Compound & Case & Theory & Remark & Shortest intracluster Ni–Ni distance [angstrom] & Nearest-neighbour distance to surface Si [angstrom] & Cluster net charge from Bader analysis [e] & sum of the Hirshfeld spin moments of the cluster atoms [Bohr magnetons] & E$_{adh}$ (vs. isolated cluster at its as-adsorbed geometry, positive if bound) [eV] \\
\hline
Ni_3 supported on non-terminated Si(100) with a p(2×2) buckled-dimer structure & most stable flat-lying geometry & r2SCAN+rVV10 & an atom lies within the surface; the lowest form lies wholly beneath the top layer; the flat form isn't level & 2.74 & 2.22 & -0.65 & 0.0 & 10.41 \\